amorphous mixed oxide of indium, gallium and zinc in the atomic proportions 4:1:1, O atom (bonded to 2 In and 1 Ga; 2.68 Å from the defect) at an O vacancy holding two H (charge +2; as one H on metal and a hydroxyl; the missing O was bonded to 3 In and 1 Ga; nearest metals In at 2.2 Å, In at 2.2 Å, In at 2.3 Å, Ga at 2.4 Å and In at 3.1 Å) by r²SCAN (remark: not checked against measurements; a learned potential made the glass; without the cell's charged background, about 0.2 eV higher per unit of positive charge; with the core hole its sign may differ) => initial-state O 1s binding-energy shift (relative to its element's mean in the defect-free film) 0.02 eV, initial-state O 1s binding-energy shift (relative to the same atom without the defect) 0.27 eV
Σ31 (7-32)[11-2] symmetric tilt grain boundary in bcc Mo by RPBE (remark: not checked against measurements) => work of separation 3.90 J/m²
low-cristobalite SiO2(101) (NH2 coverage: 4.9 nm⁻²), band of the Si-N stretch of NH2 bonded to Hf and Si (mixed with the motion of the slab's own bonds; 2 modes per cell) at the reacting site after the step N-H* + HfCl4 → N-HfCl3* + HCl, A_cell = 1.6 nm² by rev-vdW-DF2 (remark: one of several forms of this termination; the product may have lower forms) => mean length of the stretching bonds 1.752 Å
bare Ru(0001), dichlorobis(cyclopentadienyl)hafnium adsorbed on a full inhibitor layer of bis(dimethylamino)dimethylsilane (bound by SiMe2(NMe2)2 → SiC6H17N2* + ½ H2; 1.9 per nm²), less one molecule per cell,, 1.57 nm² cell by transition-state theory on optB88-vdW//r2SCAN+rVV10 (remark: not checked against measurements; with estimated vibrations) => Arrhenius activation energy of molecular desorption (250 °C) 1.37 eV, log10 of the rate constant of molecular desorption in s⁻¹ (150 °C) 2.9, log10 of the rate constant of molecular desorption in s⁻¹ (250 °C) 6.0, log10 of the rate constant of molecular desorption in s⁻¹ (350 °C) 8.1
amorphous Al2O3 surface at a coverage of 7.2 OH per nm², C atom (bonded to 2 H and 2 C; one of 2 alike) of intact adsorbed BuNH2, adsorbed at a surface density of 0.90 × 10¹⁴ per cm² by r2SCAN ΔSCF on r2SCAN+rVV10 geometries (remark: one small patch, and a learned potential made the glass; the surface is metastable, as it has a lower form) => core-level C 1s binding energy (from the vacuum level of the adsorbate-free surface, calibrated to one measured line) 290.37 eV
surface Al vacancy on Al-terminated Al8Mo3(001) (C2/m phase), ideally cleaved surface, lowest-energy termination, cell angle β = 101° by RPBE (remark: the same calculation in r2SCAN missed its lab check on pure metals' adatoms; uses lower magnetic states in which it wasn't relaxed) => migration barrier (along [0-10]) 0.99 eV, activation energy of diffusion, formation plus migration (along [0-10], stoichiometric crystal at 300 °C) 1.32 eV, migration barrier (across [0-10]) 0.99 eV, activation energy of diffusion, formation plus migration (across [0-10], stoichiometric crystal at 300 °C) 1.32 eV
scission of surface-bound CCHCHCHCCCH2CO into surface-bound CH2CCCHCHCHC and CO on Rh(211) by rev-vdW-DF2 => C-C distance in the transition state (breaking bond) 1.79 Å, magnitude of the transition state's imaginary frequency (rigid slab) 367 cm-1, net Bader charge on the adsorbate in the transition state -0.91 e, zero-point correction to the forward barrier -0.06 eV
second transition state in the aqueous cleavage of the Si-N bond of Si(OSi(OH)3)(OH)2-NHSiH3 (a cluster model of nitride with silica on it) by OH⁻, 3 further explicit waters, etchant at 1 mol/L, associative path; at this point: H transfer by ωB97M-V/SMD//B3LYP-D4 => Si-N Wiberg bond order (bond to the leaving group) 0.49, intrinsic atomic orbital charge on the central Si 1.84 e, intrinsic atomic orbital charge on the leaving N -1.05 e